| compound | case | method | proportion of the band due to the named motion [%] |
|---|---|---|---|
| α-cristobalite SiO2(101) with a single-silanol density of 4.9 nm⁻² | band of the bend of OH bonded to Si (mixed with the Si-O stretch of OH bonded to Si; motion of the slab's own bonds; the 4th highest in wavenumber of 6 such; one mode per cell) at the reacting site before the step Si-O-H* + HfCl4 → Si-O-HfCl3* + HCl (earlier: SiCl4 binds at O-H and loses Cl as HCl, then H2O replaces the grafted group's Cl with OH, releasing HCl (three times)), slab model with a cell area of 1.6 nm² | r²SCAN+rVV10 | 56 |